The band of the O-H stretch of weakly hydrogen-bonded OH bonded to Si (the higher in wavenumber of 2 such; one mode per cell) at the reacting site before the step In-O-H* + HfCl4 → In-O-HfCl3* + HCl (earlier: InMe3 binds at O-H and loses Me as CH4, then H2O replaces the grafted group's Me with OH, releasing CH4 (twice)) on (101)-oriented alpha-cristobalite SiO₂ with 4.9 Q3 Si-OH surface sites per nm² (cell covering 1.6 square nanometres) was studied in r2SCAN+rVV10, where its mean length of the stretching bonds equals 0.964 Å, its Cartesian force constant between the bond's two atoms (along the bond) equals 48.8 eV/Å² and its hydrogen-bond length from H to O equals 2.58 Å.
The band of the Si-N stretch of NH bonded to Hf and Si (mixed with the Si-N stretch of NH2 bonded to Si; one mode per cell) at the reacting site after the step N-H* + HfCl4 → N-HfCl3* + HCl on β-Si₃N₄(101̄0) surface terminated with 4.5 NH₂ and 4.5 NH per nm² (cell covering 1.3 square nanometres) was studied in rev-vdW-DF2 (remark: the product may have lower forms), where its mean length of the stretching bonds equals 1.720 Å.